Within HSE06+D3, a Cl dopant on a Br site in ZrSe2Br2 (space group C2/m) (1 in 12) is found to have a theoretical maximum gap around the Fermi energy of 2.074 eV and a theoretical energy separation between the highest filled and lowest empty states of 2.074 eV.
Within r2SCAN+D3(BJ), a (11-20)-oriented surface of MgTi2C (space group R-3m) (7.7 Å film) is found to have a WF of 3.4 eV.